Relaxed structures from a DFT study of O on C's site at the quadruple Shockley stacking fault (4,4) on (0001) in SiC (P63mc); 4H polytype

They can include metastable forms, forms that only their symmetry keeps from distorting, and reference structures, such as a clean host or a free molecule. Many lattices were held, and may come from another functional. Learned potentials proposed many of the starting structures, and made any amorphous part.

A periodic cell with the fault and a point defect at one site (143 C, 1 O and 144 Si atoms), relaxed in r2SCAN:
288
Lattice="9.2277 -5.3276 0 0 10.6552 0 0 0 30.1986" pbc="T T T"
Si 4.618 -2.666 0.004
Si 7.694 -2.666 0.005
Si 0.005 -0.002 0.005
Si 3.08 -0.002 0.004
Si 6.156 -0.002 0.004
Si 1.543 2.662 0.005
Si 4.618 2.662 0.004
Si 7.694 2.662 0.005
Si 0.005 5.326 0.005
Si 3.08 5.326 0.004
Si 6.156 5.325 0.005
Si 1.542 7.99 0.004
C 4.616 -2.665 1.899
C 7.692 -2.665 1.899
C 0.002 -0.001 1.899
C 3.078 -0.001 1.899
C 6.154 -0.001 1.899
C 1.54 2.663 1.899
C 4.616 2.663 1.899
C 7.692 2.663 1.899
C 0.003 5.327 1.899
C 3.078 5.327 1.899
C 6.154 5.327 1.899
C 1.54 7.991 1.898
Si 6.154 -3.552 2.522
Si 1.54 -0.888 2.522
Si 4.616 -0.888 2.522
Si 7.692 -0.888 2.522
Si 0.002 1.775 2.523
Si 3.078 1.775 2.522
Si 6.154 1.775 2.522
Si 1.54 4.439 2.522
Si 4.616 4.439 2.522
Si 7.692 4.439 2.523
Si 0.002 7.103 2.522
Si 3.078 7.103 2.522
C 6.152 -3.551 4.41
C 1.538 -0.887 4.41
C 4.614 -0.887 4.41
C 7.69 -0.887 4.41
C 0 1.777 4.411
C 3.076 1.776 4.41
C 6.152 1.776 4.41
C 1.538 4.44 4.41
C 4.614 4.44 4.41
C 7.69 4.44 4.411
C 0 7.104 4.41
C 3.076 7.104 4.41
Si 7.689 -4.439 5.041
Si 3.076 -1.775 5.041
Si 6.151 -1.775 5.041
Si 1.538 0.889 5.041
Si 4.614 0.889 5.041
Si 7.69 0.889 5.041
Si 0 3.553 5.041
Si 3.076 3.552 5.041
Si 6.152 3.552 5.041
Si 1.538 6.216 5.041
Si 4.614 6.216 5.041
Si 0 8.88 5.041
C 7.687 -4.438 6.935
C 3.074 -1.774 6.935
C 6.15 -1.774 6.935
C 9.225 -1.774 6.935
C 1.536 0.89 6.935
C 4.612 0.89 6.935
C 7.687 0.89 6.935
C 3.074 3.553 6.935
C 6.15 3.554 6.935
C 9.226 3.554 6.935
C 1.536 6.217 6.935
C 4.612 6.217 6.935
Si 6.149 -3.55 7.559
Si 9.225 -3.55 7.559
Si 1.535 -0.886 7.559
Si 4.611 -0.886 7.559
Si 7.687 -0.886 7.559
Si 3.073 1.778 7.559
Si 6.149 1.778 7.559
Si 9.225 1.778 7.559
Si 1.535 4.442 7.558
Si 4.611 4.441 7.559
Si 7.687 4.442 7.558
Si 3.073 7.105 7.559
C 6.147 -3.548 9.447
C 9.223 -3.549 9.447
C 1.533 -0.885 9.448
C 4.609 -0.885 9.448
C 7.685 -0.884 9.447
C 3.071 1.779 9.448
C 6.147 1.779 9.448
C 9.223 1.779 9.447
C 1.533 4.443 9.447
C 4.609 4.442 9.447
C 7.685 4.443 9.447
C 3.071 7.106 9.448
Si 9.223 -5.324 10.073
Si 4.608 -2.66 10.074
Si 7.684 -2.66 10.073
Si 3.071 0.003 10.074
Si 6.146 0.004 10.074
Si 9.223 0.004 10.072
Si 1.533 2.667 10.073
Si 4.609 2.667 10.074
Si 7.685 2.668 10.074
Si 3.071 5.33 10.073
Si 6.147 5.331 10.072
Si 1.533 7.995 10.074
C 9.221 -5.323 11.962
C 4.606 -2.659 11.964
C 7.682 -2.659 11.962
C 3.069 0.004 11.964
C 6.144 0.005 11.964
C 9.221 0.005 11.96
C 1.531 2.668 11.962
C 4.607 2.668 11.964
C 7.684 2.669 11.963
C 3.069 5.33 11.963
C 6.145 5.331 11.96
C 1.531 7.996 11.964
Si 7.681 -4.435 12.585
Si 3.068 -1.771 12.591
Si 6.144 -1.771 12.588
Si 9.22 -1.77 12.585
Si 1.53 0.893 12.584
Si 4.606 0.893 12.591
Si 7.683 0.893 12.586
Si 3.069 3.554 12.59
Si 6.145 3.557 12.588
Si 9.222 3.557 12.59
Si 1.531 6.219 12.588
Si 4.606 6.219 12.586
C 3.065 -1.769 14.483
C 6.142 -1.77 14.475
C 9.218 -1.768 14.473
C 1.526 0.895 14.475
C 4.602 0.894 14.483
C 7.682 0.895 14.472
C 3.066 3.553 14.482
C 6.144 3.557 14.475
C 9.222 3.559 14.482
C 1.529 6.22 14.475
C 4.604 6.219 14.472
C 7.678 6.22 14.473
Si 9.211 -3.542 15.095
Si 1.529 -0.876 15.11
Si 4.606 -0.883 15.113
Si 7.68 -0.879 15.104
Si 3.061 1.778 15.11
Si 6.145 1.782 15.107
Si 9.22 1.781 15.108
Si 1.528 4.446 15.107
Si 4.606 4.444 15.108
Si 7.679 4.445 15.107
Si 3.068 7.106 15.107
Si 6.139 7.108 15.104
C 9.205 -3.539 16.993
C 1.527 -0.863 17.026
C 4.605 -0.882 17.005
C 7.68 -0.876 16.993
C 3.048 1.773 17.027
C 6.144 1.781 16.995
C 9.222 1.784 17
C 1.529 4.446 16.999
C 4.604 4.442 17
C 7.68 4.445 16.999
C 3.068 7.108 16.995
C 6.137 7.107 16.993
Si 6.151 -1.775 17.625
Si 9.211 -1.759 17.618
Si 1.499 0.911 17.57
Si 4.61 0.895 17.628
Si 7.683 0.895 17.632
Si 3.068 3.559 17.624
Si 6.141 3.552 17.629
Si 9.217 3.556 17.624
Si 1.533 6.225 17.629
Si 4.604 6.219 17.632
Si 7.667 6.222 17.619
Si 3.069 8.879 17.627
O 1.303 1.023 19.405
C 7.68 -4.434 19.503
C 6.169 -1.785 19.497
C 9.218 -1.77 19.503
C 4.655 0.922 19.489
C 7.702 0.892 19.514
C 3.062 3.525 19.506
C 6.155 3.552 19.511
C 1.54 6.214 19.511
C 4.617 6.203 19.515
C 3.067 8.826 19.487
C 0.017 8.907 19.506
Si 7.684 -2.661 20.136
Si 1.512 2.737 20.146
Si 4.619 2.665 20.136
Si 7.691 2.668 20.144
Si 0.004 5.337 20.142
Si 3.073 5.324 20.144
Si 6.147 5.32 20.143
Si 9.155 5.316 20.144
Si 1.54 7.988 20.136
Si 4.63 -2.65 20.159
Si 6.148 -0.019 20.158
Si 3.519 -0.257 20.323
C 7.695 -2.666 22.023
C 0.023 0.011 21.995
C 6.181 0.006 22.04
C 1.541 2.64 21.997
C 4.619 2.657 22.022
C 7.702 2.664 22.023
C 0.011 5.323 22.023
C 3.083 5.319 22.023
C 6.163 5.321 22.024
C 1.547 7.992 22.022
C 4.624 7.965 22.04
C 3.076 0.001 22.085
Si 4.64 -0.902 22.63
Si 1.546 4.435 22.637
Si 7.699 4.436 22.637
Si 1.546 -0.888 22.656
Si 7.703 -0.886 22.66
Si 0.005 1.774 22.652
Si 3.081 1.77 22.657
Si 6.167 1.772 22.656
Si 4.623 4.437 22.652
Si 0.008 7.099 22.652
Si 3.088 7.093 22.656
Si 6.157 7.092 22.66
C 6.165 -3.557 24.543
C 4.632 -0.898 24.54
C 7.702 -0.895 24.543
C 0.011 1.771 24.533
C 3.085 1.775 24.538
C 6.161 1.775 24.539
C 1.548 4.428 24.528
C 4.624 4.436 24.536
C 7.705 4.438 24.528
C 0.008 7.098 24.536
C 3.082 7.098 24.539
C 1.544 9.761 24.538
Si 7.7 -4.443 25.169
Si 3.089 -1.78 25.165
Si 6.163 -1.782 25.174
Si 1.549 0.882 25.163
Si 4.625 0.879 25.165
Si 7.697 0.882 25.166
Si 0.009 3.546 25.169
Si 3.088 3.547 25.169
Si 6.162 3.549 25.165
Si 1.546 6.21 25.166
Si 4.623 6.213 25.166
Si 0.011 8.873 25.169
C 7.699 -4.444 27.061
C 3.083 -1.779 27.061
C 6.162 -1.781 27.067
C 1.546 0.884 27.059
C 4.621 0.885 27.061
C 7.697 0.884 27.061
C 0.009 3.547 27.061
C 3.083 3.549 27.061
C 6.161 3.551 27.059
C 1.544 6.21 27.06
C 4.621 6.213 27.061
C 0.006 8.875 27.061
Si 6.16 -3.556 27.686
Si 1.545 -0.891 27.684
Si 4.621 -0.892 27.685
Si 7.698 -0.892 27.686
Si 0.009 1.772 27.685
Si 3.083 1.772 27.684
Si 6.158 1.773 27.683
Si 1.545 4.436 27.686
Si 4.621 4.438 27.684
Si 7.698 4.436 27.686
Si 0.006 7.099 27.684
Si 3.082 7.1 27.683
C 6.157 -3.555 29.574
C 1.543 -0.89 29.572
C 4.619 -0.89 29.573
C 7.696 -0.89 29.573
C 0.005 1.774 29.573
C 3.08 1.774 29.572
C 6.157 1.774 29.572
C 1.543 4.437 29.573
C 4.619 4.438 29.572
C 7.695 4.438 29.573
C 0.005 7.101 29.572
C 3.08 7.101 29.572

A periodic cell with the fault and a point defect at one site (143 C, 1 O and 144 Si atoms), relaxed in r2SCAN:
288
Lattice="9.2277 -5.3276 0 0 10.6552 0 0 0 30.1986" pbc="T T T"
Si 4.604 -2.658 0.008
Si 7.68 -2.659 0.007
Si 3.066 0.005 0.007
Si 6.141 0.004 0.008
Si 9.217 0.005 0.007
Si 1.529 2.669 0.008
Si 4.603 2.668 0.008
Si 7.679 2.668 0.008
Si 3.066 5.334 0.008
Si 6.141 5.333 0.007
Si 9.218 5.332 0.008
Si 1.528 7.997 0.008
C 9.224 -5.326 1.899
C 4.61 -2.662 1.9
C 7.686 -2.662 1.899
C 3.072 0.002 1.899
C 6.147 0.002 1.9
C 9.223 0.002 1.899
C 1.534 2.666 1.899
C 4.61 2.666 1.9
C 7.685 2.665 1.9
C 3.072 5.33 1.9
C 6.148 5.33 1.899
C 1.534 7.993 1.899
Si 6.149 -3.55 2.524
Si 9.225 -3.551 2.524
Si 1.535 -0.887 2.525
Si 4.611 -0.887 2.525
Si 7.686 -0.887 2.524
Si 3.073 1.777 2.525
Si 6.148 1.777 2.525
Si 9.224 1.777 2.524
Si 1.535 4.441 2.524
Si 4.611 4.441 2.524
Si 7.686 4.441 2.524
Si 3.073 7.105 2.525
C 6.154 -3.554 4.41
C 1.54 -0.89 4.41
C 4.616 -0.89 4.41
C 7.692 -0.89 4.41
C 0.002 1.774 4.41
C 3.078 1.774 4.41
C 6.154 1.774 4.411
C 1.54 4.438 4.41
C 4.616 4.438 4.41
C 7.692 4.438 4.41
C 0.002 7.102 4.41
C 3.078 7.102 4.41
Si 7.693 -4.442 5.042
Si 3.079 -1.778 5.042
Si 6.155 -1.778 5.042
Si 1.541 0.886 5.042
Si 4.617 0.886 5.042
Si 7.693 0.885 5.042
Si 0.003 3.549 5.042
Si 3.08 3.549 5.042
Si 6.155 3.549 5.042
Si 1.541 6.213 5.042
Si 4.617 6.213 5.042
Si 0.003 8.877 5.042
C 7.699 -4.446 6.934
C 3.085 -1.781 6.934
C 6.161 -1.782 6.934
C 1.547 0.882 6.934
C 4.623 0.882 6.934
C 7.699 0.882 6.934
C 0.01 3.546 6.934
C 3.085 3.547 6.935
C 6.161 3.546 6.934
C 1.547 6.21 6.934
C 4.623 6.21 6.934
C 0.009 8.873 6.935
Si 6.163 -3.558 7.56
Si 1.548 -0.894 7.559
Si 4.624 -0.894 7.559
Si 7.7 -0.895 7.56
Si 0.01 1.77 7.56
Si 3.086 1.77 7.559
Si 6.161 1.769 7.559
Si 1.548 4.434 7.56
Si 4.625 4.434 7.56
Si 7.7 4.433 7.56
Si 0.01 7.096 7.56
Si 3.086 7.098 7.559
C 6.169 -3.561 9.446
C 1.553 -0.898 9.446
C 4.63 -0.898 9.445
C 7.706 -0.899 9.446
C 0.016 1.766 9.446
C 3.091 1.767 9.446
C 6.167 1.766 9.444
C 1.554 4.43 9.446
C 4.631 4.432 9.447
C 7.706 4.429 9.446
C 0.015 7.092 9.447
C 3.092 7.095 9.444
Si 4.632 -2.674 10.072
Si 7.708 -2.675 10.076
Si 0.016 -0.01 10.074
Si 3.092 -0.01 10.071
Si 6.169 -0.011 10.071
Si 1.554 2.654 10.074
Si 4.631 2.654 10.072
Si 7.705 2.652 10.072
Si 0.017 5.315 10.076
Si 3.093 5.319 10.072
Si 6.171 5.318 10.076
Si 1.554 7.981 10.072
C 4.638 -2.678 11.957
C 7.713 -2.678 11.965
C 0.022 -0.013 11.961
C 3.098 -0.013 11.957
C 6.175 -0.015 11.957
C 7.709 2.648 11.958
C 1.559 2.651 11.961
C 4.635 2.652 11.958
C 0.022 5.309 11.965
C 3.099 5.318 11.958
C 6.179 5.317 11.965
C 1.558 7.978 11.958
Si 7.719 -4.451 12.599
Si 6.175 -1.79 12.588
Si 1.56 0.874 12.586
Si 4.639 0.873 12.58
Si 7.714 0.872 12.586
Si 0.023 3.532 12.599
Si 3.097 3.543 12.581
Si 6.174 3.539 12.586
Si 1.559 6.202 12.586
Si 4.64 6.202 12.586
Si 0.018 8.865 12.581
Si 3.1 8.864 12.579
C 7.728 -4.451 14.495
C 6.18 -1.793 14.475
C 1.573 0.867 14.472
C 4.647 0.871 14.461
C 7.721 0.868 14.473
C 0.028 3.523 14.495
C 3.099 3.543 14.463
C 6.177 3.538 14.473
C 1.562 6.2 14.473
C 4.646 6.198 14.473
C 0.018 8.863 14.463
C 3.107 8.858 14.461
Si 6.183 -3.567 15.112
Si 4.64 -0.904 15.097
Si 7.718 -0.908 15.112
Si 3.113 1.766 15.082
Si 6.185 1.761 15.096
Si 1.562 4.424 15.109
Si 4.636 4.422 15.105
Si 7.715 4.426 15.109
Si 0.026 7.092 15.105
Si 3.105 7.081 15.096
Si 1.565 9.739 15.082
Si 0.053 1.745 15.152
C 6.186 -3.567 17.006
C 4.636 -0.901 16.99
C 7.72 -0.911 17.006
C 3.153 1.779 16.952
C 6.201 1.765 16.982
C 1.558 4.425 17.004
C 4.632 4.417 17.004
C 7.712 4.428 17.004
C 0.028 7.098 17.003
C 3.109 7.066 16.982
C 1.573 9.698 16.952
C 0.104 1.715 17.088
Si 7.728 -4.457 17.644
Si 6.171 -1.788 17.622
Si 1.751 0.764 17.648
Si 4.668 0.888 17.597
Si 7.723 0.878 17.621
Si 0.033 3.526 17.644
Si 3.086 3.526 17.619
Si 6.172 3.538 17.621
Si 1.56 6.204 17.621
Si 4.638 6.191 17.621
Si 3.102 8.832 17.597
Si 0.026 8.882 17.619
C 6.138 -1.769 19.51
C 9.183 -1.721 19.529
C 4.67 0.903 19.478
C 7.699 0.922 19.51
C 3.019 3.492 19.523
C 6.138 3.554 19.51
C 1.528 6.225 19.51
C 4.589 6.189 19.51
C 7.619 6.225 19.529
C 3.09 8.822 19.478
C 0.022 8.958 19.523
Si 3.103 -0.017 19.91
O 1.055 1.166 19.937
Si 7.657 -2.646 20.148
Si 6.162 0.015 20.133
Si 9.211 0.042 20.146
Si 4.603 2.651 20.136
Si 7.684 2.695 20.143
Si 3.046 5.316 20.143
Si 6.107 5.32 20.146
Si 1.543 8.006 20.136
Si 4.606 7.974 20.133
Si 1.427 2.773 20.248
Si 9.077 5.368 20.248
C 3.017 0.033 21.905
C 7.664 -2.65 22.035
C 6.131 0.014 22.016
C 9.204 0.025 22.036
C 4.591 2.672 22.02
C 7.667 2.681 22.031
C 3.05 5.337 22.031
C 6.118 5.334 22.036
C 1.519 8.006 22.021
C 4.59 8.001 22.016
C 1.502 2.715 22.089
C 9.165 5.331 22.089
Si 1.514 -0.867 22.627
Si 4.567 -0.861 22.598
Si 3.045 1.785 22.627
Si 6.128 1.786 22.649
Si 3.055 7.118 22.649
Si 9.192 -3.532 22.686
Si 7.664 -0.87 22.656
Si 9.207 1.798 22.657
Si 4.584 4.446 22.657
Si 7.642 4.442 22.69
Si 1.511 4.479 22.689
Si 6.123 7.115 22.656
C 1.519 -0.871 24.524
C 4.58 -0.869 24.506
C 7.666 -0.873 24.541
C 3.051 1.782 24.524
C 6.129 1.788 24.537
C 9.207 1.793 24.543
C 4.587 4.447 24.543
C 3.054 7.116 24.537
C 6.126 7.115 24.541
C 9.199 -3.536 24.56
C 7.656 4.449 24.563
C 1.512 4.463 24.563
Si 3.054 -1.76 25.16
Si 6.121 -1.759 25.157
Si 9.202 -1.759 25.183
Si 1.517 0.899 25.168
Si 4.588 0.898 25.16
Si 7.668 0.903 25.172
Si 3.051 3.559 25.17
Si 6.123 3.558 25.182
Si 9.208 3.568 25.17
Si 1.517 6.236 25.182
Si 4.589 6.226 25.172
Si 7.662 6.228 25.183
C 3.059 -1.766 27.056
C 6.13 -1.764 27.055
C 9.208 -1.765 27.07
C 1.521 0.897 27.062
C 4.596 0.896 27.056
C 7.673 0.899 27.064
C 3.057 3.558 27.063
C 6.131 3.558 27.07
C 9.212 3.564 27.063
C 1.521 6.229 27.07
C 4.595 6.223 27.064
C 7.67 6.226 27.07
Si 6.132 -3.541 27.687
Si 9.211 -3.543 27.69
Si 1.523 -0.879 27.687
Si 4.596 -0.878 27.684
Si 7.67 -0.878 27.687
Si 3.06 1.783 27.687
Si 6.133 1.782 27.689
Si 9.211 1.787 27.69
Si 1.521 4.449 27.69
Si 4.595 4.447 27.69
Si 7.672 4.448 27.69
Si 3.06 7.115 27.689
C 6.14 -3.545 29.573
C 9.217 -3.546 29.575
C 1.528 -0.882 29.573
C 4.602 -0.882 29.572
C 7.677 -0.882 29.573
C 3.065 1.781 29.573
C 6.14 1.78 29.574
C 9.216 1.782 29.575
C 1.527 4.446 29.575
C 4.602 4.446 29.575
C 7.679 4.445 29.575
C 3.065 7.11 29.574

A periodic cell with the fault and a point defect at one site (143 C, 1 O and 144 Si atoms), relaxed in r2SCAN:
288
Lattice="9.2277 -5.3276 0 0 10.6552 0 0 0 30.1986" pbc="T T T"
Si 4.613 -2.664 0.002
Si 7.689 -2.664 0.002
Si 0 0 0.002
Si 3.076 0 0.002
Si 6.152 0 0.002
Si 1.538 2.664 0.002
Si 4.614 2.664 0.002
Si 7.689 2.663 0.002
Si 0 5.327 0.002
Si 3.076 5.327 0.002
Si 6.151 5.327 0.002
Si 1.538 7.991 0.002
C 4.613 -2.664 1.893
C 7.689 -2.664 1.893
C 0 0 1.894
C 3.076 0 1.893
C 6.152 0 1.892
C 1.538 2.664 1.893
C 4.614 2.664 1.893
C 7.69 2.663 1.893
C 0 5.327 1.893
C 3.076 5.327 1.892
C 6.151 5.328 1.893
C 1.538 7.991 1.893
Si 6.15 -3.551 2.517
Si 1.538 -0.888 2.518
Si 4.614 -0.888 2.518
Si 7.689 -0.888 2.518
Si 0 1.776 2.518
Si 3.077 1.776 2.517
Si 6.152 1.775 2.518
Si 1.538 4.44 2.518
Si 4.613 4.44 2.518
Si 7.689 4.439 2.518
Si 0 7.102 2.517
Si 3.076 7.103 2.518
C 6.15 -3.551 4.401
C 1.539 -0.889 4.403
C 4.615 -0.887 4.403
C 7.688 -0.887 4.403
C 0 1.777 4.403
C 3.077 1.777 4.402
C 6.152 1.774 4.403
C 1.539 4.44 4.403
C 4.612 4.44 4.403
C 7.688 4.439 4.403
C 0 7.101 4.401
C 3.076 7.102 4.403
Si 7.687 -4.438 5.031
Si 3.08 -1.778 5.033
Si 6.152 -1.776 5.037
Si 1.54 0.889 5.031
Si 4.614 0.888 5.037
Si 7.69 0.888 5.037
Si 6.148 3.549 5.033
Si 0 3.556 5.033
Si 3.076 3.551 5.037
Si 1.537 6.215 5.037
Si 4.614 6.215 5.037
Si 0 8.876 5.031
C 7.684 -4.436 6.92
C 3.082 -1.78 6.921
C 6.152 -1.776 6.931
C 1.544 0.891 6.92
C 4.613 0.887 6.931
C 7.689 0.888 6.931
C 6.145 3.548 6.92
C -0.001 3.559 6.921
C 3.075 3.552 6.931
C 1.538 6.216 6.931
C 4.614 6.215 6.931
C 0 8.873 6.92
Si 1.537 -0.888 7.533
Si 0 1.775 7.533
Si 7.69 4.44 7.533
Si 6.151 -3.552 7.555
Si 4.614 -0.888 7.555
Si 7.689 -0.888 7.555
Si 3.077 1.776 7.555
Si 6.152 1.775 7.555
Si 1.538 4.44 7.555
Si 4.613 4.44 7.555
Si 0 7.103 7.555
Si 3.075 7.102 7.555
C 6.155 -3.554 9.448
C 1.562 -0.902 9.422
C 4.614 -0.888 9.446
C 7.688 -0.887 9.445
C 0 1.804 9.422
C 3.072 1.773 9.447
C 6.151 1.775 9.445
C 1.538 4.44 9.446
C 4.613 4.44 9.445
C 7.663 4.424 9.421
C 0 7.107 9.447
C 3.076 7.102 9.445
Si 9.226 5.326 9.749
Si 4.609 -2.662 10.071
Si 7.694 -2.66 10.07
Si 3.077 -0.006 10.07
Si 6.152 0 10.068
Si 1.533 2.667 10.07
Si 4.617 2.665 10.071
Si 7.684 2.665 10.07
Si -0.001 5.323 10.071
Si 3.076 5.328 10.068
Si 6.15 5.322 10.07
Si 1.543 7.993 10.07
C 4.614 -2.664 11.959
C 7.704 -2.682 11.961
C 3.05 -0.003 11.961
C 6.151 0 11.962
C 1.523 2.643 11.961
C 4.613 2.664 11.959
C 7.699 2.688 11.96
C 0 5.328 11.959
C 3.075 5.327 11.962
C 6.177 5.324 11.96
C 1.529 8.013 11.961
O 0.003 0.002 12.235
Si 7.628 -4.402 12.645
Si 3.078 -1.777 12.582
Si 6.152 -1.786 12.592
Si 1.597 0.922 12.647
Si 4.604 0.891 12.591
Si 7.697 0.894 12.591
Si 3.074 3.542 12.591
Si 0 3.555 12.582
Si 6.149 3.55 12.583
Si 1.53 6.221 12.592
Si 4.623 6.219 12.591
Si 0.001 8.807 12.645
C 7.691 -4.441 14.495
C 3.074 -1.775 14.474
C 6.153 -1.776 14.477
C 1.537 0.887 14.496
C 4.613 0.886 14.477
C 7.689 0.889 14.476
C 0 3.55 14.474
C 3.074 3.551 14.477
C 6.153 3.552 14.475
C 1.539 6.216 14.477
C 4.614 6.214 14.476
C 0 8.881 14.495
Si 6.146 -3.549 15.111
Si 1.539 -0.889 15.123
Si 4.615 -0.888 15.108
Si 7.688 -0.887 15.108
Si 0 1.777 15.123
Si 3.082 1.779 15.112
Si 6.151 1.774 15.108
Si 1.539 4.44 15.108
Si 4.612 4.44 15.108
Si 7.688 4.439 15.122
Si 0 7.096 15.111
Si 3.076 7.102 15.108
C 6.15 -3.551 17.003
C 1.539 -0.889 17.008
C 4.613 -0.888 17.001
C 7.69 -0.889 17.001
C 0 1.777 17.008
C 3.078 1.777 17.003
C 6.152 1.776 17.001
C 1.538 4.439 17.001
C 4.614 4.439 17.001
C 7.688 4.439 17.007
C 0 7.101 17.003
C 3.076 7.103 17.001
Si 7.688 -4.439 17.63
Si 3.078 -1.777 17.629
Si 6.151 -1.776 17.627
Si 1.539 0.888 17.63
Si 4.614 0.887 17.627
Si 7.689 0.887 17.627
Si 0 3.554 17.629
Si 3.076 3.552 17.627
Si 6.15 3.55 17.629
Si 1.538 6.215 17.627
Si 4.613 6.215 17.627
Si 0 8.877 17.63
C 7.689 -4.44 19.514
C 3.076 -1.777 19.514
C 6.152 -1.776 19.513
C 1.538 0.888 19.514
C 4.614 0.887 19.513
C 7.689 0.887 19.513
C 0 3.552 19.514
C 3.075 3.552 19.513
C 6.151 3.551 19.514
C 1.538 6.215 19.513
C 4.613 6.215 19.513
C 0 8.878 19.514
Si 4.614 -2.665 20.14
Si 7.689 -2.664 20.141
Si 0 -0.001 20.14
Si 3.076 -0.001 20.141
Si 6.152 -0.001 20.14
Si 1.538 2.664 20.141
Si 4.613 2.663 20.14
Si 7.689 2.663 20.141
Si 0 5.328 20.14
Si 3.076 5.327 20.14
Si 6.151 5.327 20.141
Si 1.538 7.99 20.141
C 4.614 -2.665 22.026
C 7.689 -2.664 22.026
C 0 -0.001 22.026
C 3.076 -0.001 22.026
C 6.152 -0.001 22.026
C 1.538 2.663 22.026
C 4.613 2.663 22.026
C 7.689 2.663 22.026
C 0 5.327 22.026
C 3.076 5.327 22.026
C 6.151 5.327 22.026
C 1.538 7.991 22.026
Si 6.152 -3.552 22.653
Si 1.538 -0.889 22.652
Si 4.614 -0.889 22.652
Si 7.69 -0.888 22.652
Si 0 1.775 22.652
Si 3.075 1.775 22.653
Si 6.151 1.775 22.652
Si 1.538 4.439 22.652
Si 4.613 4.439 22.652
Si 7.689 4.439 22.652
Si 0 7.103 22.653
Si 3.076 7.103 22.652
C 6.152 -3.552 24.538
C 1.538 -0.888 24.538
C 4.614 -0.888 24.538
C 7.689 -0.888 24.538
C 0 1.776 24.538
C 3.075 1.775 24.538
C 6.152 1.775 24.538
C 1.538 4.439 24.538
C 4.614 4.439 24.538
C 7.689 4.439 24.538
C 0 7.103 24.538
C 3.076 7.103 24.538
Si 7.69 -4.44 25.169
Si 3.076 -1.776 25.169
Si 6.152 -1.776 25.169
Si 1.538 0.887 25.169
Si 4.614 0.887 25.169
Si 7.69 0.888 25.169
Si 0 3.551 25.169
Si 3.076 3.551 25.169
Si 6.151 3.551 25.169
Si 1.538 6.215 25.169
Si 4.614 6.215 25.169
Si 0 8.879 25.169
C 7.689 -4.44 27.06
C 3.076 -1.776 27.06
C 6.152 -1.776 27.06
C 1.538 0.888 27.06
C 4.613 0.888 27.06
C 7.689 0.888 27.06
C 0 3.551 27.06
C 3.075 3.551 27.06
C 6.152 3.551 27.06
C 1.538 6.215 27.06
C 4.614 6.215 27.06
C 0 8.879 27.06
Si 6.151 -3.552 27.684
Si 1.538 -0.888 27.685
Si 4.614 -0.888 27.684
Si 7.689 -0.888 27.684
Si 0 1.776 27.685
Si 3.076 1.776 27.684
Si 6.151 1.776 27.684
Si 1.538 4.439 27.684
Si 4.614 4.439 27.684
Si 7.689 4.439 27.685
Si 0 7.103 27.684
Si 3.076 7.103 27.684
C 6.152 -3.552 29.569
C 1.538 -0.888 29.569
C 4.614 -0.888 29.569
C 7.689 -0.888 29.569
C 0 1.776 29.569
C 3.076 1.776 29.569
C 6.152 1.776 29.569
C 1.538 4.439 29.569
C 4.614 4.44 29.569
C 7.689 4.439 29.569
C 0 7.103 29.569
C 3.075 7.103 29.569
